First-principles data

r2SCAN+rVV10 predicts that the reaction Hf(OtBu)4 → C16H35HfO4* + H* (by C-H scission; Hf(OtBu)4 = tetrakis(tert-butoxo)hafnium) at a full inhibitor layer of ethanol (bound by EtOH → C2H5O* + ½ H2; 6.7 per nm²) on pristine W(110) (1.48 nm² cell) (remark: an unconfirmed saddle) has a Bader partial charge on the reacting W atom in the transition-state structure of 0.14 e, a Bader partial charge on the reacting C atom in the transition-state structure of -0.13 e and a Bader partial charge on the reacting H atom in the transition-state structure of -0.30 e. rev-vdW-DF2 gives solid Zr(hmds)(C5H5)Cl2 (molecular crystal, space group P-1, 2 formula units per primitive cell, hypothetical packing copied from the Ti analogue) a d_avg(Zr–Cl) of 2.412 angstrom, a d_avg(Zr–N) of 2.042 angstrom, a d_avg(Zr–C) of 2.528 angstrom, a shortest intermolecular C···C distance of 3.24 angstrom, a shortest Cl···H contact between neighbouring molecules of 2.79 angstrom and a shortest intermolecular H···H distance of 2.25 angstrom.